Calculated properties

Compound; Space group; Method; Result
RbFeSiO4; P63; DFT (PBE); "mass density 3.31 g/cc; cohesive energy of the solid 5.34 eV/atom"
MgTi2CrPd2; No. 123; r2SCAN meta-GGA; "mass density 6.98 g/cc; energy above the convex hull of competing phases 24 meV/atom; cohesive energy of the solid 4.25 eV/atom; density of states at the Fermi level 0.49 per eV per atom"
La4Ge3; No. 220; r2SCAN meta-GGA; "mass density 6.20 g/cc; energy above the convex hull of competing phases -51 meV/atom; cohesive energy of the solid 4.88 eV/atom; density of states at the Fermi level 0.03 per eV per atom"
Ta4AlGe; No. 22; DFT (PBE); "mass density 13.30 g/cc; energy above the convex hull of competing phases 48 meV/atom; cohesive energy of the solid 6.86 eV/atom; density of states at the Fermi level 0.69 per eV per atom"